B2 CoAl (Pm-3m), on the lattice of CoFe; DFT (LDA); density of states within about 0.2 eV of the Fermi level 0.379 states/eV per atom; mean Fermi velocity 3.476 10⁵ m/s; largest spin moment on one atom 0.000 μB
Al8ZrBa (C2/m, no. 12); DFT (PBEsol); density of states within about 0.2 eV of the Fermi level 0.398 states/eV per atom
LiPbN (P42/mmc); RPBE; density of states within about 0.2 eV of the Fermi level 0.239 states/eV per atom
Cu2CdMgO4 (P3m1, no. 156); DFT (PBEsol); density of states within about 0.2 eV of the Fermi level 0.487 states/eV per atom; spin polarisation near the Fermi level 38.04 %; largest spin moment on one atom 0.233 μB
PbTiO2Te (I4mm); DFT (PBEsol); density of states within about 0.2 eV of the Fermi level 0.275 states/eV per atom
Sn8AuPd (C222, no. 21); DFT (PBEsol); density of states within about 0.2 eV of the Fermi level 0.385 states/eV per atom; shear modulus (Hill average) 20.87 GPa; Young's modulus (Hill average) 55.95 GPa; Poisson's ratio (Hill average) 0.340; longitudinal speed of sound in a polycrystal 3.258 km/s; transverse speed of sound in a polycrystal 1.603 km/s
SbVP2I2 (P-6m2, no. 187); DFT (r2SCAN); density of states within about 0.2 eV of the Fermi level 0.525 states/eV per atom
CoFeMn (P3m1, no. 156), uniaxial [11-20] strain of +2.4%; vdW-DF-cx (remark: doubtful); density of states within about 0.2 eV of the Fermi level 1.415 states/eV per atom; mean Fermi velocity 2.851 10⁵ m/s; spin polarisation near the Fermi level -4.70 %; largest spin moment on one atom 0.796 μB
Hg2AsF (R3m, no. 160), 4 GPa; DFT (PBE); density of states within about 0.2 eV of the Fermi level 0.198 states/eV per atom; mean Fermi velocity 5.136 10⁵ m/s
Au4GaPb (R3); WC; density of states within about 0.2 eV of the Fermi level 0.360 states/eV per atom
NiPd2Co (P3m1, no. 156); DFT (r2SCAN); density of states within about 0.2 eV of the Fermi level 1.085 states/eV per atom; mean Fermi velocity 3.048 10⁵ m/s; spin polarisation near the Fermi level -71.51 %; largest spin moment on one atom 2.092 μB
Au2PdPt (P2/m, no. 10), uniaxial [001] strain of +1.5%; DFT (PBE); density of states within about 0.2 eV of the Fermi level 0.661 states/eV per atom; mean Fermi velocity 4.819 10⁵ m/s; energy relative to the unstrained cell 1.680 meV/atom; uniaxial stress, positive in tension 1.945 GPa
Pb2ZnSeTe2 (I4mm), on the lattice of Pb2CdSeTe2; DFT (LDA) (remark: doubtful); density of states within about 0.2 eV of the Fermi level 0.109 states/eV per atom
In2Ga3As3Bi2 (R3m, no. 160); MS2; density of states within about 0.2 eV of the Fermi level 0.152 states/eV per atom
HfZrSiGe (Pm), -2% biaxial strain in the (001) plane; WC; density of states within about 0.2 eV of the Fermi level 0.306 states/eV per atom
B2 TiCo (Pm-3m); DFT (PBE) (remark: doubtful); density of states within about 0.2 eV of the Fermi level 1.462 states/eV per atom; mean Fermi velocity 2.977 10⁵ m/s